Computed values

Task: estimate the r2SCAN meta-GGA result for F at the Σ7 (321)[-111] symmetric tilt grain boundary in bcc Mo (one solute atom per 0.93 nm²) (remark: not checked against measurements).
Answer: free-surface segregation energy, ΔE_seg^FS, relative to substitutional solute in bulk Mo, for the lowest-energy site on either fracture surface (negative = segregation favored) -5.96 eV